1T-vanadium disulfide, at the lattice parameters of TaS2
functional: vdW-DF-C09
frequency of the lowest Γ-point optical mode (negative values denote imaginary frequencies): 87.78 cm-1

sphalerite zinc telluride, ε_[110] = +3%, uniaxial
functional: PBE
frequency of the lowest Γ-point optical mode (negative values denote imaginary frequencies): 160.2 cm-1

TaW4CN4 [#187]
functional: PET-OMAD-S (machine-learned potential)
frequency of the lowest Γ-point optical mode (negative values denote imaginary frequencies): 59.19 cm-1

In3GaP4 [Amm2], +1.12% shear strain between [100] and [010]
functional: MACE-MPA-0 (machine-learned potential)
frequency of the lowest Γ-point optical mode (negative values denote imaginary frequencies): 57.73 cm-1

ZrS2, sheet, +2% biaxial strain in its plane
functional: PBE
frequency of the lowest Γ-point optical mode (negative values denote imaginary frequencies): 137.8 cm-1

ordered In0.5Ga0.5Sb [#156], 1 GPa
functional: LDA
frequency of the lowest Γ-point optical mode (negative values denote imaginary frequencies): 30.54 cm-1

α-titanium, +0.8% biaxial strain parallel to (0001)
functional: PBEsol
frequency of the lowest Γ-point optical mode (negative values denote imaginary frequencies): 129.3 cm-1

zinc oxide (ZnO) [#216], -4.5% biaxial strain parallel to (110)
functional: SCAN
frequency of the lowest Γ-point optical mode (negative values denote imaginary frequencies): 401.0 cm-1

TaW [#65]
functional: PET-OMat-S (machine-learned potential)
frequency of the lowest Γ-point optical mode (negative values denote imaginary frequencies): 129.4 cm-1

germanium selenide (GeSe), nanosheet
functional: PBEsol
frequency of the lowest Γ-point optical mode (negative values denote imaginary frequencies): 190.2 cm-1

HfGeSi2O8 [#10]
functional: MACE-MPA-0+D3(BJ) (machine-learned potential)
frequency of the lowest Γ-point optical mode (negative values denote imaginary frequencies): 134.7 cm-1

RuPdGeSi [#99]
functional: MACE-MPA-0 (machine-learned potential)
frequency of the lowest Γ-point optical mode (negative values denote imaginary frequencies): -32.11 cm-1

GaAlPSb [#25]
functional: rev-vdW-DF2
frequency of the lowest Γ-point optical mode (negative values denote imaginary frequencies): 72.44 cm-1

Cs2PdC2 [#164]
functional: PBEsol
frequency of the lowest Γ-point optical mode (negative values denote imaginary frequencies): 26.12 cm-1
ε∞ (isotropic average): 5.462
static refractive index n(0) averaged over directions: 2.337

MgZn2O3 [I-4m2], -1.2% biaxial strain in the (001) plane
functional: PBEsol
frequency of the lowest Γ-point optical mode (negative values denote imaginary frequencies): 114.3 cm-1

In2Ag3Bi2 [#12]
functional: PET-OMat-S (machine-learned potential)
frequency of the lowest Γ-point optical mode (negative values denote imaginary frequencies): 24.06 cm-1

L12 Au3Ni, 2 GPa
functional: PET-OMat-S (machine-learned potential)
frequency of the lowest Γ-point optical mode (negative values denote imaginary frequencies): 81.82 cm-1

KYS2 [#166], 2 GPa
functional: CHGNet 0.3.0+D3(BJ) (machine-learned potential)
frequency of the lowest Γ-point optical mode (negative values denote imaginary frequencies): 99.39 cm-1

strontium gallium tantalate (Sr2GaTaO6) [#87]
functional: PBEsol
frequency of the lowest Γ-point optical mode (negative values denote imaginary frequencies): 13.87 cm-1
ε∞ (isotropic average): 4.560
static refractive index n(0) averaged over directions: 2.135
signed birefringence (nε − nω): 0.015

ordered AlAs0.25Sb0.75 [#121]
functional: PBEsol
frequency of the lowest Γ-point optical mode (negative values denote imaginary frequencies): 66.49 cm-1

TaAlN [#129]
functional: PET-OMAD-S (machine-learned potential)
frequency of the lowest Γ-point optical mode (negative values denote imaginary frequencies): 76.27 cm-1

1T-titanium diselenide, 2 GPa
functional: vdW-DF-C09
frequency of the lowest Γ-point optical mode (negative values denote imaginary frequencies): 139.0 cm-1

half-Heusler HfNiSi, 16 GPa
functional: r²SCAN
frequency of the lowest Γ-point optical mode (negative values denote imaginary frequencies): 277.2 cm-1

hcp Fe [P63/mmc], -1.5% uniaxial strain along [11-20]
functional: PET-OMAD-S (machine-learned potential)
frequency of the lowest Γ-point optical mode (negative values denote imaginary frequencies): 246.8 cm-1